At the the RPA on formation and cohesion (on PBEsol's orbitals) level, half-Heusler YPdSb (space group F-43m) shows a formation energy from exact exchange plus RPA correlation (EXX+RPA) of -1.24 eV/atom and a RPA atomization energy per atom of 4.66 eV/atom.